Simulation summary

compound  symmetry  functional  c44 [GPa]  Poisson's ratio (Voigt–Reuss–Hill average)  polycrystalline longitudinal sound velocity [km s⁻¹]  isotropic aggregate V_S [km s⁻¹]  Debye temperature Θ_D from the average sound velocity [K]
HfZr2N3  #164  PET-OMAD-S (machine-learned potential)  187.1  0.263  6.769  3.842  561.0